[HSE06 on r2SCAN geometries] amorphous InGaZnO4 (cooled at 3 K/ps), Ga atom (neighbours O at 1.88, 1.91, 2.06 and 2.08 Å; H at 1.60 Å; nearest metal Ga at 3.05 Å; 1.58 Å from the defect) at an O vacancy holding two H (charge 0; as two H on metals; the missing O was bonded to 3 Ga; nearest metals Ga at 1.6 Å, Ga at 2.1 Å, Ga at 2.8 Å, Ga at 2.9 Å and Zn at 3.3 Å) (remark: such values missed their lab check; a learned potential made the glass; includes a lasting rearrangement of the glass): quadrupole coupling C_Q of ⁷¹Ga = -25.9 MHz, field-gradient asymmetry η = 0.30
[LAK on r2SCAN geometries] amorphous In-Ga-Zn oxide (In:Ga:Zn = 1:3:2), Ga atom (bonded to 4 O; 3.56 Å from the defect) at an O vacancy (charge 0; the missing O was bonded to 1 In, 1 Ga and 1 Zn; nearest metals Zn at 1.7 Å, In at 2.0 Å, Ga at 2.6 Å, Zn at 3.2 Å and Ga at 3.6 Å) (remark: such values missed their lab check; a learned potential made the glass): quadrupole coupling C_Q of ⁷¹Ga = 15.6 MHz
[LAK on r2SCAN geometries] a-InGaZnO (In:Ga:Zn = 4:1:1), Ga atom (bonded to 4 O at 1.83 to 1.86 Å), defect-free, melt-quenched sample 3 (remark: such values missed their lab check; a learned potential made the glass): quadrupole coupling C_Q of ⁷¹Ga = -16.5 MHz
[LAK on r2SCAN geometries] glassy Ga2O3, Ga atom (bonded to 5 O; 3.05 Å from the defect) at an O vacancy (charge 0; the missing O was bonded to 2 Ga; nearest metals Ga at 1.3 Å, Ga at 1.6 Å, Ga at 3.0 Å, Ga at 3.5 Å and Ga at 3.7 Å) (remark: such values missed their lab check; a learned potential made the glass; includes a lasting rearrangement of the glass): quadrupole coupling C_Q of ⁷¹Ga = 22.6 MHz
[LAK on r2SCAN geometries] a-InGaZnO (In:Ga:Zn = 1:4:1), Ga atom (bonded to 4 O; 3.39 Å from the defect) at an O vacancy holding one H (charge -1; as H on metal; the missing O was bonded to 3 Ga; nearest metals Ga at 1.8 Å, Ga at 2.0 Å, Ga at 2.3 Å, In at 2.8 Å and Ga at 2.9 Å) (remark: such values missed their lab check; a learned potential made the glass; metals trap two of the electrons, and in HSE06 such forms are almost never as stable as charge +1; includes a lasting rearrangement of the glass): quadrupole coupling C_Q of ⁷¹Ga = -23.6 MHz
[r2SCAN with semicore states] amorphous In-Ga-Zn oxide (In:Ga:Zn = 3:1:1), Ga atom (bonded to 4 O at 1.81 to 1.87 Å) (the lower in coupling of 2 such), defect-free, quenched sample 3 (remark: such values missed their lab check; a learned potential made the glass): quadrupole coupling C_Q of ⁷¹Ga = -12.7 MHz
[LAK on r2SCAN geometries] a-InGaZnO (In:Ga:Zn = 3:1:2), Ga atom (bonded to 4 O; 3.61 Å from the defect) at interstitial H (charge -1; as H on metal; nearest metals In at 1.7 Å, In at 3.1 Å, In at 3.3 Å, Ga at 3.6 Å and Zn at 3.7 Å) (remark: such values missed their lab check; a learned potential made the glass; usually not the lowest form at this charge): quadrupole coupling C_Q of ⁷¹Ga = -10.3 MHz
[LAK on r2SCAN geometries] a-InGaZnO (In:Ga:Zn = 1:2:1), Ga atom (bonded to 4 O; 3.37 Å from the defect) at interstitial H (charge +1; as a hydroxyl; nearest metals Zn at 2.4 Å, In at 2.6 Å, In at 2.6 Å, Ga at 2.9 Å and Ga at 3.0 Å) (remark: such values missed their lab check; a learned potential made the glass; the sign means little, as η is near 1): quadrupole coupling C_Q of ⁷¹Ga = 12.8 MHz
[r²SCAN] a-GaZnO (Ga:Zn = 2:1), Ga atom (bonded to 4 O; 3.38 Å from the defect) at an O vacancy (charge +2; the missing O was bonded to 2 Ga and 2 Zn; nearest metals Ga at 1.8 Å, Zn at 2.3 Å, Zn at 2.6 Å, Ga at 2.6 Å and Zn at 3.0 Å) (remark: such values missed their lab check; a learned potential made the glass; includes a lasting rearrangement of the glass): quadrupole coupling C_Q of ⁷¹Ga = -7.4 MHz, field-gradient asymmetry η = 0.85
[r2SCAN with semicore states] a-InGaO (In:Ga = 1:5), Ga atom (bonded to 5 O at 1.88 to 1.93 Å), defect-free, melt-quenched sample 1 (remark: such values missed their lab check; a learned potential made the glass): quadrupole coupling C_Q of ⁷¹Ga = -12.9 MHz
[r²SCAN] a-InGaZnO (In:Ga:Zn = 2:1:2), Ga atom (bonded to 4 O; 2.59 Å from the defect) at interstitial H (charge -1; as a hydroxyl; nearest metals Zn at 2.5 Å, In at 2.6 Å, Ga at 2.6 Å, Zn at 2.6 Å and Zn at 2.7 Å) (remark: such values missed their lab check; a learned potential made the glass; it may ionize in a larger cell; metals trap two of the electrons, and in HSE06 such forms are almost never as stable as charge +1; the sign means little, as η is near 1): quadrupole coupling C_Q of ⁷¹Ga = -14.4 MHz, field-gradient asymmetry η = 0.99
[LAK on r2SCAN geometries] a-InGaO (In:Ga = 1:1), Ga atom (bonded to 4 O; 3.57 Å from the defect) at an O vacancy (charge +2; the missing O was bonded to 2 In and 1 Ga; nearest metals In at 2.1 Å, In at 2.7 Å, Ga at 3.0 Å, Ga at 3.1 Å and Ga at 3.2 Å) (remark: such values missed their lab check; a learned potential made the glass; includes a lasting rearrangement of the glass): quadrupole coupling C_Q of ⁷¹Ga = -16.5 MHz